First-principles data

## Ca2Si3C in R32, -1.2% uniaxial strain along [1-100]
PET-MAD-S 1.6 (machine-learned potential) results
strain energy: 0.649 meV per atom
stress along the uniaxial loading direction (positive for tension): -1.026 GPa